Simulation summary

Crystal	Symmetry	System	Theory	Result
C5H8Cl8V2O5	P21/c	on the lattice of C5H8Cl8Nb2O5	r2SCAN+D3(BJ)	mean distance to the closest neighbouring atom 1.520 angstrom; average V-site bond length (first coordination sphere) 2.115 angstrom
AuMgSb	F$\bar{4}$3m	+2% biaxial strain in the (001) plane, other dimensions held	r²SCAN	mean distance to the closest neighbouring atom 2.840 angstrom; shortest center-to-vertex distance in the Au coordination polyhedron 2.840 angstrom; largest Au–ligand distance in the first coordination shell 2.840 angstrom